{"compound": "ZnInGaO4", "space_group": "R3m", "system": "Pb on Ga's site, ordered model, charge +1", "method": "HSE", "remark": "its small supercell probably lowers the symmetry", "on-site force constant of Pb (softest direction) [eV/Å²]": 26.1, "on-site force constant of Pb (intermediate direction) [eV/Å²]": 26.1, "on-site force constant of Pb (stiffest direction) [eV/Å²]": 31.0}